First-principles data

NbVN2 (P-6)
functional: PET-MAD-S 1.6 (machine-learned potential)
formation energy from the elements: -1.2 eV per atom

CdSn2O3 (Cm)
functional: PBE
cell volume per atom: 19 Å³/atom

TiMoS2Se2 (P3m1)
functional: PBE+D3(BJ)
lattice parameter a: 3.285 Å
unit-cell parameter c: 12.18 Å

ZrTiNiSi₃ (Amm2, orthorhombic)
functional: PET-OMat-S (machine-learned potential)
lowest ω_opt(Γ) (< 0 if imaginary): 115.1 cm⁻¹